| crystal | symmetry | functional | bulk modulus K [GPa] |
|---|---|---|---|
| MnCu2Al3 | P4/mmm | r2SCAN | 127 |
| Mo2FeCo3 | P63/mmc | r2SCAN | 222 |